Calculated properties

crystal & symmetry & case & theory & remark & result \\
\hline
NaBiHf$_{2}$O$_{6}$ & #12 & Lu$_\text{Hf}$ defect, 1/6 substitution & r2SCAN meta-GGA & doubtful & substitution energy 1.86 eV \\
Hf$_{5}$In$_{3}$ & - & (110)-cut slab, slab thickness ca. 11 Å, Miller indices {100} in the underlying cubic lattice, Sn substitution at the outermost In positions & DFT (PBEsol) & - & mean distance to the nearest neighbour 3.032 Å; height between the outermost atoms 8.951 Å; distance from a replaced site to the nearest atom of the rest of the film 3.076 Å \\
Cu3In & I4/mmm & - & DFT (PBEsol) & - & formation energy 0.02 eV/atom \\
CaBi & - & (10-10) film, about 13 Å thick & DFT (PBEsol) & doubtful & work function 2.85 eV \\
Li2ZnGeS4 & Pc & Sn substituting for Ge, 1 in 4 & vdW-DF3-opt2 & - & substitution energy 0.04 eV \\
Mn$_{2}$AuC & #166 & (11$\bar{2}$0) surface plane, thickness t = 4.3 Å & DFT (PBEsol) & - & mean distance to the nearest neighbour 2.100 Å; distance between the film's outermost nuclei 2.833 Å; shortest distance between two atoms 1.876 Å \\
Sc4PdNi2Cu & R-3m & Zn substituting for Pd, 1 in 4 & r2SCAN meta-GGA & - & density of states within about 0.4 eV of the Fermi level 0.653 states/eV per atom \\
Ca$_{2}$SCl$_{2}$ & #166 & 2D sheet, 3-layer & r2SCAN+D3(BJ) & - & cleavage energy 0.20 J/m2 \\
Ti$_{3}$Nb$_{3}$Al$_{10}$ & #65 & Ti$_\text{Al}^{×}$ defect (next to 8 Al and 4 Nb), 32-atom simulation cell, with respect to the elemental phases & r2SCAN meta-GGA & - & formation energy 0.08 eV \\
TiPdNiAl & #216 & - & DFT-LDA & - & density of states within about 0.4 eV of the Fermi level 0.791 states/eV per atom \\
Sr4Pd5Zn3 & P-6m2 & Mg substituting for Zn (site 2 of 2), 1 in 9 & DFT (PBEsol) & - & substitution energy 0.27 eV \\
BaNbP$_{2}$O$_{8}$ & #164 & - & r2SCAN meta-GGA & - & density of states within about 0.4 eV of the Fermi level 0.386 states/eV per atom \\
FeRu$_{2}$B$_{3}$ & #155 & - & DFT (PBEsol) & - & formation energy -0.29 eV/atom \\
Zr$_{4}$NiAg & #124 & (101) surface plane, thickness t = 6.2 Å & r2SCAN meta-GGA & - & work function 3.48 eV \\
AuAlS$_{2}$ & #13 & - & PET-MAD-S 1.6 (machine-learned potential) & - & lowest optical phonon at the zone centre (negative if imaginary) 52.69 cm⁻¹ \\
NbFe & #221 & - & mBEEF & - & calculated band gap 0.00 eV \\
ordered InP$_{0.75}$Sb$_{0.25}$ & #25 & Se$_\text{P}$ defect (site 1 of 2), 1/12 substitution & r2SCAN meta-GGA & - & lattice constant a 4.312 Å; lattice constant b 8.672 Å; lattice constant c 6.070 Å; mean distance from the doped site to its 4 nearest neighbours 2.766 Å; change in volume per atom 1.782 % \\
Ti$_{3}$FeN & #63 & (110) surface plane, thickness t = 11.4 Å & HSE06 hybrid DFT & doubtful: it includes the strain energy of another functional's geometry & surface energy 2.67 J/m2 \\
MnCo2Ga8 & Cmmm & (110) surface, 6.4 Å film & DFT (PBEsol) & - & calculated band gap 0.00 eV \\
Y$_{4}$ZnAl & - & (101)-cut slab, ~10 Å thick, outermost Y replaced by Lu & DFT (PBEsol) & - & mean distance to the nearest neighbour 3.008 Å; height between the outermost atoms 8.931 Å; distance from a replaced site to the nearest atom of the rest of the film 2.911 Å \\
CrPO$_{5}$ & #9 & - & r2SCAN+rVV10 & - & largest spin moment on one atom 0.883 μB \\
BaMg$_{2}$Bi$_{2}$ & #139 & (101) surface plane, thickness t = 13.2 Å & HSE06 hybrid DFT & - & mean distance to the nearest neighbour 3.049 Å; distance between the film's outermost nuclei 12.27 Å; shortest distance between two atoms 2.822 Å \\
ordered MoVS$_{1.5}$Te$_{2.5}$ & #156 & Te$_\text{S}^{×}$ defect (site 3 of 3), 36-atom simulation cell, with respect to the elemental phases & PET-OMat-S (machine-learned potential) & doubtful: it includes the strain energy of another functional's geometry & formation energy 0.58 eV \\
YCuS$_{2}$ & #19 & (001) surface plane, thickness t = 12.4 Å & r2SCAN+D3(BJ)-ATM & - & surface energy 0.76 J/m2 \\